Within HSE06, the Zn_In-N_O complex in bixbyite In₂O₃ (Ia3̄, No. 206) (charge +2, spin 1, on the In site with 6 O at a mean 2.19 Å, about C1 symmetry, nucleus: In with 5 O at 2.09 to 2.18 Å, 2.68 Å from the atom with the most spin) (remark: the isotropic part lacks core polarization) is found to have a Fermi contact hyperfine parameter a of ¹¹⁵In of -20.1 MHz and a b(¹¹⁵In) (A∥ = a + 2b) of 4.61 MHz.

The V_In-S_P complex in indium phosphide (InP) (charge 0, spin 1, about Cs symmetry, nucleus: In with 4 P at 2.55 to 2.57 Å, 2.55 Å from the atom with the most spin, mean of 2 alike) was studied in HSE06 (remark: the ground state is unsure; the isotropic part lacks core polarization), where its Fermi contact hyperfine parameter a of ¹¹⁵In equals -50.3 MHz and its b(¹¹⁵In) (A∥ = a + 2b) equals 1.72 MHz.